[r2SCAN] ThTl2F6 (P-62m): low-frequency dielectric constant = 18
[LDA] KNaTe (P-62m): calculated E_gap = 1.6 eV
[r2SCAN+rVV10] W2TiMoTe8 (P-6m2), +0.75% uniaxial strain parallel to [11-20] (remark: without LO-TO splitting): highest Γ-point phonon frequency = 298 cm-1
[PBEsol] W4GaGe (P4/mmm): average volume per atom = 15 Å³ per atom
[PBEsol] Ti4V (I4/m): formation energy from the elements = 0.1 eV/atom
[HSE06] GaAlBAs3 (P3m1), at 2.5 GPa: calculated E_gap = 1.1 eV
[PET-MAD-S 1.6+D3(BJ) (machine-learned potential)] InSe (C2/m): average volume per atom = 27 Å³ per atom
[HSE06] CsRbK2Br4 (P2/m): lowest optical phonon frequency at Γ (imaginary shown as negative) = 34.01 cm-1